First-principles data

Formula, Case, Theory, Remark, Result
"dried a-SiO2 with strained, exposed Si sites and 1.4 free OH/nm²", "reaction Ge2H6 → GeH2(GeH3)* + H* (opening one of the surface's Si-O bonds), cell footprint 1.45 nm², gas pressure set to 10 Pa", transition-state theory on r²SCAN+rVV10, this method missed its lab check on sticking probabilities; one patch of a glass that a learned potential made; the slab has a lower form, "Arrhenius activation energy of the reaction from the adsorbed state (250 °C) 0.61 eV; log10 of the prefactor of the reaction from the adsorbed state in s⁻¹ (250 °C) 11.2; log10 of the rate constant of the reaction from the adsorbed state in s⁻¹ (250 °C) 5.3; log10 of the reverse rate constant in s⁻¹ (250 °C) 1.4; log10 of the forward rate per site in s⁻¹, ignoring the reverse reaction (250 °C) -2.5"
a-Si3N4 with an areal density of 4.3 per nm² for NH2 and 4.3 per nm² for NH, "reaction N-H* + SiH3(NiPr2) → N-SiH3* + HNiPr2 (SiH3(NiPr2) = (diisopropylamino)silane), cell footprint 1.16 nm², gas pressure set to 10 Pa", transition-state theory on optB88-vdW//r²SCAN+rVV10, r2SCAN+rVV10 missed its lab check on sticking probabilities; a lower path may exist; its edge-sharing tetrahedra may be unusually reactive; one patch of a glass that a learned potential made; the slab has a lower form, Arrhenius activation energy of the reaction from the adsorbed state (250 °C) 1.13 eV; log10 of the rate constant of the reaction from the adsorbed state in s⁻¹ (250 °C) 0.5; log10 of the reverse rate constant in s⁻¹ (250 °C) -2.2; log10 of the reaction probability per collision (250 °C) -10.4